rhombohedral LiSbTe₂ (R3̄m) by r²SCAN => formation energy from the elements -0.50 eV atom⁻¹
cubic LuAg₂In (Fm3̄m) by r²SCAN => formation energy from the elements -0.35 eV atom⁻¹
TaReO6 (P1) by r²SCAN => formation energy from the elements -2.26 eV atom⁻¹
FeB-type LaSi (Pnma) by r²SCAN => formation energy from the elements -0.79 eV atom⁻¹; vs measured: formation enthalpy = -130 kJ/mol (298 K)
tetragonal RhTh₂N₂ (I4/mmm) by r²SCAN => formation energy from the elements -1.56 eV atom⁻¹
YCd2SbO6 (R3) by HSE06 => formation energy from the elements -1.91 eV atom⁻¹
rhombohedral LiTaF₆ (lithium hexafluorotantalate) (R3̄) by r²SCAN => formation energy from the elements -3.49 eV atom⁻¹
Th3Cd2C (Pmmm) by r²SCAN => formation energy from the elements -0.27 eV atom⁻¹